Calculated properties

With PET-OMat-S (machine-learned potential), we obtain for Ge5Si3 (P3m1) (-3.6% uniaxial strain along [0001], other dimensions held) (remark: without LO-TO splitting) a highest phonon wavenumber at q = 0 (without LO–TO splitting) of 473 1/cm.

Calculations on lanthanum yttrium telluride (LaYTe6) (Amm2) with r2SCAN+rVV10 (remark: doubtful) yield a mean density of states in a window of roughly ±0.2 eV centred on E_F of 0.215 states/eV per atom.